Computed values

Au_3 on the (101) surface of α-cristobalite SiO₂ bearing 4.9 F atoms per nm², best structure from the search, no reaction with the substrate / rev-vdW-DF2 (remark: the same calculation in r2SCAN+rVV10 missed its lab check) / −E_form per atom of the adsorbed cluster, relative to isolated adatoms (positive = stable): 1.21 eV / detachment energy of one atom to an isolated adatom: 1.20 eV / E_f/atom, referenced to the bulk metal: 1.97 eV / per-atom atomisation energy of the adsorbed cluster into gas-phase atoms, leaving the clean slab: 1.40 eV
the aqueous equilibrium [WO2(C3H3O4)(OH)(H2O)] + C3H4O4 ⇌ [WO2(C3H3O4)2(H2O)] + H2O, ligand, in any protonation state: malonate / r²SCAN-D4/SMD//B3LYP-D4 with 12 explicit outer waters (remark: not checked against measurements, and ωB97M-V/SMD's mean absolute error on binding constants is 1.8 log units; a species often fell apart among outer waters) / logarithmic equilibrium constant log K at 25 °C: -1.2
hydroxyl-terminated MgO(111) slab (13.1 bridging OH/nm²) that has adsorbed 4.4 HF/nm², cell area 0.92 nm² / r²SCAN+rVV10 (remark: a rebuilt layer, which a real surface needn't reach) / avg. Bader partial charge prior to modification, surface Mg binding 1 added F: 1.75 e / mean Bader charge of surface Mg bonded to 1 added F, after modification: 1.75 e / dbb(Mg–O), mean over intact back bonds, before modification, surface Mg bonded to 1 added F: 2.067 angstrom / mean d(Mg–O) of intact back bonds, post-modification, surface Mg with 1 added F: 2.063 angstrom
amorphous InGaZnO4 of low density (5.24 g/cm³), O atom (neighbours Ga at 1.89 Å (which has 4 O), Ga at 1.94 Å (4 O), Zn at 2.03 Å (4 O), Zn at 2.10 Å (5 O)), defect-free, quenched sample 2 / LAK ΔSCF on r²SCAN geometries (remark: not checked against measurements; a learned potential made the glass) / O 1s chemical shift in binding energy, referenced to the average of all O sites in the defect-free film: 0.80 eV
H₂O + Si(OH)(OSiH₃)(NHSiH₃)₂ → SiH₃(NH₂) + Si(OH)₂(OSiH₃)(NHSiH₃) (in water), un-ionized molecules at 1 M in pure water, without explicit solvation / ωB97M-V/SMD//B3LYP-D4 (remark: checked against only a few measurements) / free-energy change ΔG from reactants to products at 25 °C: -36.0 kJ mol⁻¹ / electronic energy difference ΔEel (products minus reactants): -17.5 kJ mol⁻¹
dissociation of adsorbed SiBr₂ into SiBr* and Br* on Si-terminated NbSi₂(101̄2) / harmonic transition-state theory on optB88-vdW//rev-vdW-DF2 (remark: the same calculation in rev-vdW-DF2 missed its lab check on barriers) / log10(kf/s⁻¹) at 200 °C: 11.7 / log10(kf/s⁻¹) at 300 °C: 11.8 / log10(kf/s⁻¹) at 400 °C: 11.9 / log10(k_rev/s⁻¹) at 300 °C, per site at unit coverages: 4.1 / log10 of the reactive uptake coefficient per gas-surface collision at T = 300 °C: 0.0
*Si₂H₆ + *I → *SiH₃SiH₂ + *HI on Cu(111) / optB88-vdW//rev-vdW-DF2 (remark: the same calculation in rev-vdW-DF2 missed its lab check; an adsorbate has partly split; close to its periodic image, so may depend on the cell's size; only an estimate, as no saddle converged) / activation energy relative to the separately adsorbed reactants: 1.57 eV
CH₃OH* dissociation into CH₃* and OH* on F-precovered Mo(110) (10.7 F/nm²), A = 1.12 nm² / rev-vdW-DF2 (remark: this method missed its lab check on clean surfaces' barriers; the layer rearranges into a lower form than its reference; the layer has a lower arrangement that the search missed; counts from the reactant's rearranged layer; the top may be too high, as its layer is in a higher form than the reactant's) / reaction barrier measured from the adsorbed reactant: 1.24 eV
gas-phase reaction GaBr3 + NH3 → GaBr2(NH2) + HBr / transition-state theory on PBE0-D3(BJ)//ωB97M-V (remark: not checked against measurements; the saddle lies below the separated products; the barrier from the reactants' complex may be much higher) / log10(k_obs/s⁻¹) under pseudo-first-order conditions, 100 Pa co-reactant, 200 °C: -2.5 / log10(k_obs/s⁻¹) under pseudo-first-order conditions, 100 Pa co-reactant, 300 °C: -1.5 / log10(k_obs/s⁻¹) under pseudo-first-order conditions, 100 Pa co-reactant, 400 °C: -0.8
clean Ru(0001) surface, inhibitor layer of 1-hexene (bound by BuCHCH2 → C6H11* + ½ H2), supercell area of 1.57 nm² / r²SCAN+rVV10 (remark: this method missed its lab check on layers' densities and losses; the full layer's count is a toss-up) / saturation coverage, until sites run out or further molecules gain over 1.6 eV less than the first: 5.1 molecules per nm²
a-In–Ga–Zn–O with cation ratio In:Ga:Zn = 3:2:1, O atom (bonded to 1 In and 2 Ga; to 2 In and 2 Ga without the defect; 1.96 Å from the defect) at interstitial H (charge -1; as a hydroxyl; nearest metals Zn at 2.5 Å, Ga at 2.5 Å, In at 2.7 Å, In at 2.8 Å and Ga at 3.0 Å) / r²SCAN (remark: not checked against measurements; a learned potential made the glass; metals trap two of the electrons, and in HSE06 such forms are almost never as stable as charge +1; without the cell's charged background, about 0.2 eV higher per unit of positive charge; with the core hole its sign may differ) / initial-state O 1s core-level binding energy shift relative to the O average in the defect-free film: 0.41 eV / initial-state O 1s core-level shift (CLS) from the same atom's binding energy in the pristine structure: 0.04 eV
ZnNiSb in F4̄3m, cubic / HSE (remark: not checked against measurements) / ballistic conductance per unit area across the (001) plane: 0.750 ×10¹⁵ S/m² / ballistic conductance per unit area across the (110) plane: 0.741 ×10¹⁵ S/m² / ballistic conductance per unit area across the (111) plane: 0.783 ×10¹⁵ S/m² / mean ballistic G/A, averaged over all planes: 0.759 ×10¹⁵ S/m²
atomistic model 4 of SiO₂ on the basal planes of 4H-SiC, Si atom (bonded to 4 C at 1.88 to 1.89 Å; 6.4 Å into the 4H-SiC from the interface at the C face (000-1) of 4H-SiC) in a stack / r²SCAN ΔSCF on HSE06 geometries (remark: atoms' shifts narrowly missed their lab check; one small model of the interface; the frozen core made Si's shifts 12% too large in test molecules) / Si 2p XPS peak shift toward higher binding energy from the average position inside the 4H-SiC: 0.01 eV
ZrSi2-type LuGe₂, r2SCAN-optimized geometry with lattice parameters c < a < b / LAK / Fermi velocity averaged over the Fermi surface: 9.01 ×10⁵ m/s
gaseous Br2, 10 Pa in 100 Pa N₂ / unimolecular rate theory on ωB97M-V//PBE0-D3(BJ) (remark: this method missed its lab check on main-group rates) / upper-limit log10 k_tot (k_tot in s⁻¹), single-step unimolecular dissociation, all channels, 100 °C: -17.0 / upper-limit log10 k_tot (k_tot in s⁻¹), single-step unimolecular dissociation, all channels, 200 °C: -12.0 / upper-limit log10 k_tot (k_tot in s⁻¹), single-step unimolecular dissociation, all channels, 300 °C: -8.7 / upper-limit log10 k_tot (k_tot in s⁻¹), single-step unimolecular dissociation, all channels, 400 °C: -6.5 / temperature at which the upper bound on the total single-step unimolecular decomposition rate constant reaches 0.01 s⁻¹: 750 °C
gas-phase reaction AlBrCl2 → AlBrCl + Cl / a collision-limit estimate on r²SCAN-D4//PBE0-D3(BJ) with Lindemann falloff (remark: not checked against measurements) / upper bound on the rate constant as log10(k/s⁻¹), 300 °C, 100 Pa N₂: -28.8
cyclo[CH2CH2CH2CH2CH2] adsorbed on Si-terminated NiSi2(111) / detailed balance with unit sticking on r²SCAN+rVV10//rev-vdW-DF2 (remark: the same calculation in rev-vdW-DF2 missed its lab check on binding energies) / desorption rate constant at 200 °C, log10(k/s⁻¹): 11.9 / desorption rate constant at 300 °C, log10(k/s⁻¹): 12.5 / desorption rate constant at 400 °C, log10(k/s⁻¹): 12.9
reaction AlH2(Cp)* → AlH(Cp)* + H* on Al/Ir-terminated IrAl(110) / rev-vdW-DF2 (remark: this method puts whole depositions too far uphill; a bond is so stretched that an adsorbate may be little more than its pieces) / ΔE_rxn (species adsorbed separately): -0.01 eV
sapphire (Al₂O₃), tantalum substituting for aluminum / HSE / shortest Ta–O bond length, q = +2: 1.90 angstrom / displacement of Ta from the lattice site in charge state +2: 0.04 angstrom / shortest Ta–O bond length, q = +1: 1.91 angstrom / displacement of Ta from the lattice site in charge state +1: 0.07 angstrom / shortest Ta–O bond length, q = 0: 2.01 angstrom / displacement of Ta from the lattice site in charge state 0: 0.06 angstrom
amorphous Si₃N₄ with 4.3 NH₂ and 4.3 NH per 100 Å² of surface, MoOF4 adsorbed on a full inhibitor layer of acetylacetone (enol) (bound by Hacac + NH2* → C5H7O2* + NH3; 3.4 per nm²), less one molecule per cell,, 10 Pa gas pressure, 1.16 nm² cell / transition-state theory on HSE06-D3(BJ)//r²SCAN+rVV10 (remark: not checked against measurements; one patch of a glass that a learned potential made; the slab has a lower form; with estimated vibrations) / log10(θ) at adsorption-desorption equilibrium for the intact molecule, 400 °C, reactions ignored: -5.0
O₂ molecule at an interstitial site in amorphous InGaZnO with an In:Ga:Zn ratio of 1:3:6, Fermi level at the bottom of the conduction band, with O₂ gas as the reference state / HSE (remark: a learned potential made the glass; not checked against measurements, and a related check on crystals missed; without dispersion) / site-to-site standard deviation of the formation energy E_f in the 0 charge state (sites beside voids): 0.42 eV / site-to-site standard deviation of the formation energy E_f in the -1 charge state (sites beside voids): 0.27 eV / site-to-site standard deviation of the formation energy E_f in the -2 charge state (sites beside voids): 0.45 eV
tetragonal (P4mm) PbTiO₃(001) sandwiched between short-circuited Ir(001) electrodes, 17 cation planes thick, ending in TiO2, fcc Ir strained to fit the film, abrupt single-domain model / TASK on r²SCAN+rVV10 geometries (remark: the same calculation in HSE06 missed its lab check; carriers spilled into the film in r2SCAN+rVV10, so barriers and fields reflect a pinned band edge, not the interface) / electron injection barrier at the electrode from which the polarization points away: 0.65 eV / EC − EF at the interface that the polarisation points towards: -0.42 eV / hole SBH at the interface on the tail side of the polarization vector: 1.85 eV / p-type Schottky barrier with polarisation pointing towards the interface: 2.92 eV
BaTiO₃ perovskite with 2 H_i and 1 V_Ba per 8 f.u., lowest-energy config. found, stress = 0, SG P1, pseudocubic a ≤ b ≤ c / r²SCAN+rVV10 (remark: this method missed its lab check; the cell is polar, so this may be a frozen ferroelectric's response) / ω_soft (E ∥ a): 78 cm-1 / b-axis soft-mode frequency: 274 cm-1 / soft phonon frequency for polarization along c: 274 cm-1 / soft-mode fraction of the ionic dielectric constant along a: 0.48 / soft-mode share of the b-axis lattice permittivity: 0.17 / relative contribution of the soft mode to the lattice dielectric constant along c: 0.20
single gas-phase pair of neutral V and Ta atoms, ΔE = E_pair − ΣE_atom, lowest electronic state identified / scalar-relativistic ωB97M-V (remark: not checked against measurements) / two-body interaction energy at 0.3 Å separation: 9354.7 eV / two-body interaction energy at 0.35 Å separation: 6228.1 eV / two-body interaction energy at 0.4 Å separation: 4237.1 eV / two-body interaction energy at 0.45 Å separation: 2945.2 eV / two-body interaction energy at 0.5 Å separation: 2100.6 eV / two-body interaction energy at 0.6 Å separation: 1137.8 eV
ZrHfO₄ in Pc, monoclinic, vacancy–vacancy defect pair (V_O–V_Hf), polar orthorhombic phase, Hf and Zr in alternate (001) planes, charge -3, spin 1/2, on the O site with 2 Hf and 1 Zr at a mean 2.11 Å, about C1 symmetry, nucleus: Zr with 7 O at 2.04 to 2.28 Å, 3.55 Å from the atom with the most spin / PBEsol on HSE06 geometries (remark: not checked against measurements) / e²qQ/h (⁹¹Zr): 22.1 MHz
Ni3Si in Pm-3m, Si vacancy / r²SCAN / relaxation volume in a 128-site supercell: -2.5 Å3
amorphous In-Ga-Zn oxide (In:Ga:Zn = 2:1:2), H atom (of a hydroxyl; nearest O at 0.987 and 1.73 Å; its O has In at 2.12 Å (which has 6 O), In at 2.20 Å (5 O), Zn at 2.27 Å (5 O)) at interstitial H (charge -1; as a hydroxyl; nearest metals Zn at 2.6 Å, In at 2.7 Å, In at 2.7 Å, In at 2.8 Å and Zn at 3.0 Å) / LAK on r²SCAN geometries (remark: such values missed their lab check, which had only other elements; a learned potential made the glass; metals trap two of the electrons, and in HSE06 such forms are almost never as stable as charge +1; includes a lasting rearrangement of the glass) / ²H quadrupole coupling constant C_Q: 0.221 MHz / quadrupolar asymmetry parameter ηQ: 0.05
reaction MoBr₂(CO)₂(g) + e⁻ → MoBr(CO)₂⁺(g) + Br⁻(g) + e⁻ / CCSD(T)//ωB97X-D3(BJ) (remark: not checked against measurements; a ground state's spin is unsure) / thermodynamic threshold energy at 0 K: 7.99 eV
the reaction CCHCHCHC* → CHCHC* + CHC* on Rh(211) / r²SCAN+rVV10//rev-vdW-DF2 (remark: the same calculation in rev-vdW-DF2 missed its lab check; the slab's lower magnetic state isn't used) / reaction barrier measured from the adsorbed reactant: 1.15 eV
a-In–Ga–Zn–O with cation ratio In:Ga:Zn = 2:1:3, Zn atom (bonded to 4 O at 1.94 to 2.00 Å), melt-quench model no. 1, without defects / r²SCAN with semicore states (remark: such values missed their lab check; a learned potential made the glass) / ⁶⁷Zn NQCC (C_Q): 22.1 MHz
monoclinic ZrO₂ in P2₁/c, monoclinic, zinc substituting for zirconium, q = -2 / r²SCAN / off-center displacement of Zn: 0.13 angstrom
pristine (100) surface of TiN, reaction MoOCl4 → MoOCl3* + Cl* at a full inhibitor layer of acetylacetone (enol) (bound by Hacac → C5H7O2* + ½ H2; 3.4 per nm²), less one molecule per cell,, supercell area of 1.78 nm² / optB88-vdW//r²SCAN+rVV10 (remark: not checked against measurements; from a constrained structure, not a true saddle; its electronic state is in doubt) / energy of the transition state with respect to the separated reactants: -2.77 eV / shift of the transition-state energy by the inhibitor, inhibited less uninhibited surface, each at its best site: 1.99 eV